| crystal | symmetry | system | method | average outward breathing displacement of the defect's nearest neighbours [Å] | greatest distance moved by any host atom [Å] |
|---|---|---|---|---|---|
| MgTe₃Zn₂ | Imm2 | neutral tellurium vacancy (VTe) (next to 2 Mg and 2 Zn), simulation box of 30 atoms | r2SCAN | -0.301 | 0.991 |
| In₂NP | R3m | neutral indium vacancy (VIn) (next to 3 N and 1 P), simulation box of 28 atoms | PBE | 0.307 | 0.510 |